crystal & space group & system & method & remark & result \\
\hline
ZrTiTa2Si8 & Pmm2, orthorhombic & substitutional hafnium on the tantalum site (site 2 of 2), 1 out of 8 & PBEsol & - & substitution energy -0.86 eV \\
AuCrTe2 & R-3m, rhombohedral & - & PET-OMat-S (machine-learned potential) & - & shear modulus (Hill average) 16.30 GPa; Young's modulus (Hill average) 44.00 GPa; elastic constant C11 58.67 GPa; elastic constant C12 23.37 GPa; elastic constant C13 39.50 GPa; elastic constant C33 187.9 GPa \\
FeNiPt5 & Imm2 & - & r2SCAN & - & density of states within about 0.4 eV of the Fermi level 0.948 states/eV per atom; spin polarisation near the Fermi level -30.27 %; largest spin moment on one atom 3.313 μB \\
Mo5Al3 & I4/mcm, tetragonal & - & PBEsol & - & density of states within about 0.4 eV of the Fermi level 0.600 states/eV per atom \\
TiNbCo6 & Fm-3m, cubic & substitutional hafnium on the titanium site, 1 out of 4 & r2SCAN+SOC & - & density of states within about 0.4 eV of the Fermi level 0.985 states/eV per atom \\
CoAg & P3m1 & - & HSE12 & - & density of states within about 0.2 eV of the Fermi level 0.202 states/eV per atom; spin polarisation near the Fermi level -1.86 %; largest spin moment on one atom 2.281 μB \\
ScFeSi & P4/nmm, tetragonal & neutral silicon vacancy, supercell of 24 atoms & r2SCAN & doubtful & mean outward shift of the defect site's first shell of neighbours -0.240 Å; largest shift of a host atom 0.241 Å \\
Y9ZnGa2 & Cmmm, orthorhombic & - & r2SCAN & - & density 4.899 g/cm³; mean distance to the nearest neighbour 3.187 Å; lattice constant a 5.025 Å; lattice constant b 15.08 Å; lattice constant c 8.993 Å; mean distance from Zn to its 8 nearest neighbours 3.091 Å \\
FeNiAl2 & P4/mmm, tetragonal & substitutional copper on the nickel site, 1 out of 8 & PET-OMat-S (machine-learned potential) & - & substitution energy 0.77 eV \\
rock-salt HfN & Fm-3m & Pd substituting for Hf, 1 in 16 & r2SCAN & - & density of states within about 0.4 eV of the Fermi level 0.280 states/eV per atom \\
Mo3Ir2Ni & Amm2, orthorhombic & - & r2SCAN & - & density of states within about 0.4 eV of the Fermi level 0.802 states/eV per atom \\
Ba2HfMoO6 & Fm-3m & Cs substituting for Ba, 1 in 8 & r2SCAN & - & density of states within about 0.4 eV of the Fermi level 0.277 states/eV per atom; spin polarisation near the Fermi level 97.31 %; net spin moment of the cell 7 μB; largest spin moment on one atom 1.088 μB \\
Sc3Zr2Co2 & C2/m, monoclinic & (001) surface plane, 22.3 Å slab & r2SCAN & - & mean distance to the nearest neighbour 2.526 Å; distance between the film's outermost nuclei 21.42 Å; shortest distance between two atoms 2.418 Å \\
LuScO2 & R-3m & - & MACE-MPA-0 (machine-learned potential) & - & elastic constant C44 51.98 GPa; Poisson's ratio (Hill average) 0.296 \\
FeRh2Ge & - & (100) film, ca. 8 Å thick, in the ordered crystal's own setting & PBEsol & - & work function 4.79 eV \\
AcPtI & - & neutral iodine antisite on the platinum site in a sheet, supercell of 24 atoms & r2SCAN+rVV10 & doubtful & work function 4.35 eV \\